Calculated properties

HSE06 hybrid DFT run on galena (PbS) (space group Fm-3m), interstitial Fe atom (Fe(i)) (remark: this charge state isn't settled) finished: dNN(Fe–S) at q = +2 = 2.35 Å